Calculated properties

Q: What does r²SCAN+rVV10//rev-vdW-DF2 give for the elementary step N2* → 2N* on Mo(110) with an O precoverage of 10.7 × 10¹⁴ atoms/cm² (A = 1.12 nm²) (remark: not checked against measurements; the layer rearranges into a higher form than its reference, and a lower one may exist; the layer has a lower arrangement that the search missed)?
A: The ΔEr (each adsorbed species calculated separately) is -2.74 eV.

Q: What does r²SCAN+rVV10 give for the reaction [C6H17N2Si]* + MoO2Cl2 → Cl* + [C6H17N2Si]MoO2Cl* at a full inhibitor layer of bis(dimethylamino)dimethylsilane (bound by SiMe2(NMe2)2 → SiC6H17N2* + ½ H2; 1.9 per nm²) on bare Ru(0001) (1.57 nm² cell) (remark: not checked against measurements)?
A: The ΔE, separated reactants → adsorbed products is -1.11 eV.